{"compound": "Sn5C3Ge2", "space_group": "P3m1", "system": "+2.25% shear strain between [1-100] and [11-20]", "method": "WC", "calculated band gap [eV]": 0.00}